Simulation summary

Calculations on a Sn-on-Mo substitution (SnMo) in molybdenite (molybdenum(IV) sulfide) (P6$_{3}$/mmc) (with the pure elements as reservoirs) with r2SCAN+rVV10 with HSE06 band edges (remark: not checked against measurements) yield an E$_{form}$ (E$_{F}$ at midgap) of 4.92 eV and a most stable charge state with the Fermi level at midgap of -1 e.

With RPA@PBEsol//r2SCAN+rVV10, we obtain for SiH4 adsorbed on GaN(0001), with OH on three in four of the top Ga atoms and H2O on the rest (coverage 0.95 per nm², intact) (remark: not checked against measurements; the slab has an unscreened polarization field; the surface is metastable, as it has a lower form; at best metastable, as a reacted form is lower in r2SCAN+rVV10) an adsorption energy, negative when adsorption is favourable of -0.14 eV.

Calculations on SiMe3(NMe2) adsorbed on a free sheet of graphene (coverage 0.77 per nm², intact) with rev-vdW-DF2//r2SCAN+rVV10 (remark: not checked against measurements) yield an adsorption energy, negative when adsorption is favourable of -0.51 eV.

With r2SCAN-D4//ωB97X-D3(BJ), we obtain for Cl-atom loss on electron ionization of gaseous IrClBr$_{2}$ (products: IrBr$_{2}$⁺ + Cl + 2 e⁻) (remark: not checked against measurements; a ground state's spin is unsure) a thermochemical threshold at 0 K of 12.18 eV.

Calculations on Pca2_1 Hf$_{0.5}$Zr$_{0.5}$O$_{2}$:(La,Sc) with 3.12% La and 3.12% Sc on the cation sublattice and 1.56% charge-compensating V_O on the O sublattice (stress-free, one quasi-random Hf15Zr15LaScO63 cell, single domain, axis 1 the long one and 3 along the polarization as counted from fluorite) with DFT (LDA) (remark: not checked against measurements) yield an elastic stiffness C$_{11}$ of 395 GPa, an elastic stiffness C$_{22}$ of 379 GPa, an elastic stiffness C$_{33}$ of 373 GPa, an elastic stiffness C$_{23}$ of 127 GPa, an elastic stiffness C$_{13}$ of 129 GPa and an elastic stiffness C$_{12}$ of 160 GPa.

Calculations on an isolated pair of neutral Mg and Pd atoms (lowest electronic state found, head-on collision, by centre-of-mass energy) with scalar-relativistic ωB97M-V (remark: not checked against measurements) yield a distance of closest approach r$_{0}$ at E = 1000 eV of 0.510 Å and a distance of closest approach r$_{0}$ at E = 3000 eV of 0.3406 Å.

Calculations on the reaction Mo(CO)6 → Mo(CO)5* + CO on dried a-SiO$_{2}$ with strained, exposed Si sites and 1.4 free OH/nm² (1.45 nm² cell, gas at 10 Pa) with transition-state theory on rev-vdW-DF2//r2SCAN+rVV10 (remark: this method missed its lab check on sticking probabilities; one patch of a glass that a learned potential made; the slab has a lower form) yield a log10 of the site-normalized net reaction rate in s⁻¹ at 150 °C, with competing channels neglected of -10.1, a log10 of the site-normalized net reaction rate in s⁻¹ at 250 °C, with competing channels neglected of -8.2, a log10 of the site-normalized net reaction rate in s⁻¹ at 350 °C, with competing channels neglected of -6.8 and a log10 of the site-normalized net reaction rate in s⁻¹ at 450 °C, with competing channels neglected of -5.8.

Calculations on the surface reaction between Al(CH3)3Cl* and RhCl2* giving Al(CH3)2Cl* and Rh(CH3)Cl2* on rhodium (111) with harmonic transition-state theory on r2SCAN+rVV10//rev-vdW-DF2 (remark: the same calculation in rev-vdW-DF2 missed its lab check on barriers; a pose with a barely broken bond is lower; only an estimate, as no saddle converged; the slab's lower magnetic state isn't used; further bonds break past the saddle) yield a log10 of the forward rate constant in s⁻¹ at 200 °C, per site at unit coverages of 10.2, a log10 of the forward rate constant in s⁻¹ at 300 °C, per site at unit coverages of 10.5 and a log10 of the forward rate constant in s⁻¹ at 400 °C, per site at unit coverages of 10.7.

Calculations on an Y-on-Al substitution (YAl) in α-aluminium oxide (R-3c) (charge +1, spin 1/2, about C1 symmetry, nucleus: O with 3 Al at 1.88 to 1.99 Å, with the most spin) with DFT-HSE06 yield a Fermi contact hyperfine coupling a$_{iso}$ of ¹⁷O of -44.2 MHz, an A$_{dip}$(¹⁷O) (A∥ = A$_{iso}$ + 2A_dip) of -105 MHz, a quadrupolar coupling constant χ of oxygen-17 of -11.2 MHz, a quadrupole asymmetry parameter of 0.27, an integrated spin magnetization in the atom's Voronoi volume of 0.651 electrons and a spin-up minus spin-down s occupation in the atom's PAW sphere of 0.010 electrons.

Calculations on an O vacancy near the interface of amorphous HfO2 on amorphous Al2O3 (3.0 Å into the amorphous HfO2 from interface 2, at a site bonded to 2 Hf) with TASK (remark: one site in one model; the same calculation in HSE06 missed its lab check) yield an E$_{t}$ − E$_{v}$ (+1/0), a-HfO$_{2}$ of 3.79 eV.

With HISS, we obtain for a N-on-O substitution next to an O-site vacancy (NO–VO) in indium gallium zinc oxide (P2/m) (with its cations ordered, on the O site with 2 Ga + 2 Zn neighbours at a mean 1.99 Å and the O site with 2 Ga + 2 Zn neighbours at a mean 2.03 Å, net spin 1 μB at charge 0 and 0 μB at charge -1) (remark: one charge is never the lowest (negative U)) a mass-weighted displacement ΔQ between charge states 0 and -1 of 4.62 amu^½ Å and a maximum atomic displacement between charge states 0 and -1 of 0.35 Å.

With rev-vdW-DF2, we obtain for the CoSi(100) slab with one Sb atom substituted at the Co site 4.3 Å below its Co/Si-terminated surface (remark: this method missed its lab check on pure metals; the clean slab may be magnetic; metastable, as a structure with a displaced host atom lies over 1 eV lower) a Sb-for-Co substitutional energy with μ(Sb) = E(SbH$_{3}$, gas) − (3/2)E(H$_{2}$, gas) and μ(Co) = E(FM bulk Co) per atom of 4.02 eV.

Calculations on the reaction MoO(NH)* → MoO* + NH* on Mo/N-terminated β-Mo2N(001) with harmonic transition-state theory on RPBE//rev-vdW-DF2 yield a log₁₀ of the forward rate constant k$_{f}$ (s⁻¹) at 200 °C of -6.2, a log₁₀ of the forward rate constant k$_{f}$ (s⁻¹) at 300 °C of -2.8, a log₁₀ of the forward rate constant k$_{f}$ (s⁻¹) at 400 °C of -0.5 and a log10 of the backward rate constant in site⁻¹ s⁻¹ at 300 °C and unit coverages of 6.5.

Calculations on polar orthorhombic (Pca21) HfO2 with Sr on 3.12% of the cation sites and compensating vacancies on 1.56% of the O sites ((111) film at +1% biaxial strain, one quasi-random Hf31SrO63 cell, uniform polarization reversal through the tetragonal structure) with DFT-r2SCAN (remark: not checked against measurements; the tetragonal structure is distorted) yield an energy barrier for polarization reversal of 62.1 meV per formula unit, a reaction energy of polarization switching, E$_{final}$ − E$_{initial}$, without dopant rearrangement of 23.5 meV per formula unit and a c-axis spontaneous polarization, half the polarization change on switching of 45.2 μC cm⁻².

Calculations on a Zn atom (neighbours O at 1.91, 1.97, 2.07 and 2.08 Å; nearest metal Zn at 2.89 Å; 2.45 Å from the defect) at interstitial H (charge +1; as a hydroxyl; nearest metals Zn at 2.5 Å, Zn at 2.6 Å, Zn at 2.6 Å, Zn at 2.7 Å and Zn at 2.7 Å) in amorphous In-Zn oxide (In:Zn = 1:1) with LAK on r2SCAN geometries (remark: such values missed their lab check; a learned potential made the glass; the structure isn't a minimum in HSE06; includes a lasting rearrangement of the glass) yield a ⁶⁷Zn C_Q of 20.5 MHz and a η (EFG) of 0.47.

Calculations on polar o-phase ZrO$_{2}$ with Ce replacing 6.25% of the cations plane by plane, in adjacent cation planes normal to its b axis (stress-free, Zr30Ce2O64 cell, single domain, axis 1 the long one and 3 along the polarization as counted from fluorite) with DFT-r2SCAN (remark: not checked against measurements) yield an elastic stiffness C$_{11}$ of 342 GPa, an elastic stiffness C$_{22}$ of 379 GPa, an elastic stiffness C$_{33}$ of 370 GPa, an elastic stiffness C$_{23}$ of 126 GPa, an elastic stiffness C$_{13}$ of 103 GPa and an elastic stiffness C$_{12}$ of 135 GPa.